Simulation summary

r2SCAN with semicore states gives a Ga atom (bonded to 5 O at 1.88 to 1.96 Å) in amorphous Ga₂O₃ (quenched structure 6, no defects) (remark: such values missed their lab check; a learned potential made the glass) a ⁷¹Ga quadrupolar coupling constant C_Q of 21.0 MHz. ωB97M-V/SMD//B3LYP-D4 predicts that the aqueous cleavage of the Si-C bond of Si(OH)3-CF3 (a cluster model of a low-k film, as made or after a plasma) by HF (3 further explicit waters, etchant at 1 mol/L, associative path) (remark: this method missed its lab check) has a relative electronic energy of the pre-reactive complex (separated reactants set to zero) of -43.1 kJ/mol, a ΔE_elec of TS1 (Si–F formation, 2 H transfers) vs. separated reactants of -25.2 kJ/mol, an electronic energy of the intermediate (IM, adduct) relative to the separated-reactant asymptote of -70.2 kJ/mol, a ΔE‡_elec (separated reactants → TS2, Si–C bond rupture, 3 × H transfer) of 16.9 kJ/mol and an electronic energy of the exit-channel complex relative to the separated-reactant asymptote of -182.6 kJ/mol. ωB97M-V/C-PCM//B3LYP-D4 predicts that the Ge wet-etch step modeled by Ge-Ge cleavage of the Ge(OH)₂F-GeH₃ cluster with F⁻(aq) (with 3 extra explicit water molecules and 1 M etchant, via an associative route) (remark: this method missed its lab check; the change with temperature is unreliable; B3LYP-D4 and ωB97M-V disagree, so the saddle may be misplaced; a lower path may exist; ωB97M-V's barriers for Ge and SiGe are far above those from measured etch rates) has a decadic logarithm of the Eyring–Polanyi rate per bond in s⁻¹ at 80 °C with etchant at 1 mol dm⁻³ of -6.2. r2SCAN+rVV10//rev-vdW-DF2 gives the surface reaction Al(C₂H₅)F_ads → AlF_ads + C₂H₅_ads on NiAl(100), Al termination (remark: the same calculation in rev-vdW-DF2 missed its lab check) an activation energy from the adsorbed reactant of 0.58 eV. HSE06 gives oxygen interstitial near the interface between orthorhombic Hf₀.₅Zr₀.₅O₂(100) and amorphous SiO₂ (0.2 Å into the orthorhombic Hf0.5Zr0.5O2 from interface 1, bonded to 1 Hf + 2 Zr at charge +1, bonded to 1 Hf + 2 Zr at charge -2) (remark: one site in one model; a metastable level; the defect moves or rebonds away from this site; this method missed its lab check; includes rebonding) a vertical -1 → -2 transition level above the valence band maximum of orthorhombic Hf₀.₅Zr₀.₅O₂ of 3.15 eV, a Franck-Condon relaxation energy in charge state -2 after the vertical transition from -1 of 1.95 eV and a 1D configuration coordinate offset ΔQ, charge states -1/-2 of 7.1 amu^½ Å. r2SCAN with semicore states gives an O atom (bonded to 4 In at 2.10 to 2.25 Å) in amorphous indium zinc oxide with an atomic In:Zn ratio of 5:1 (quenched structure 7, no defects) (remark: such values missed their lab check; a learned potential made the glass) a ¹⁷O QCC (C_Q) of 0.80 MHz. PBE0-D3(BJ) on r2SCAN+rVV10 geometries predicts that the reaction Ga-O + H2O → Ga-OH + H-O of one molecule with one Ga-O bond in a-InGaZnO₄ (at a 1.84 Å scissile bond chosen as representative, where the attacked gallium has 4 O ligands and the leaving oxygen binds 2 Ga and 1 Zn at 118° and 122° to the bond) (remark: a learned potential made the glass; the attacked bond doesn't fully break) has a computed electronic gap of the cell at k = 0 in the transition state (TS) of 3.19 eV and a computed Γ–Γ gap of the periodic cell in the product configuration of 3.16 eV. PBEsol on HSE06 geometries gives the N–Cu complex (N_O–Cuᵢ) in sapphire (aluminium oxide) (charge +1, spin 1/2, about C1 symmetry, nucleus: O with 4 Al at 1.91 to 2.08 Å and 1 Cu at 1.96 Å, 1.96 Å from the atom with the most spin) a Fermi contact hyperfine coupling a_iso of ¹⁷O of -26.8 MHz, a ¹⁷O dipolar hyperfine coupling T (A∥ = a_iso + 2T) of -11.3 MHz, an electric quadrupole interaction constant eQV_zz/h of O-17 of 2.14 MHz and an integrated spin magnetization in the atom's Voronoi volume of 0.063 electrons.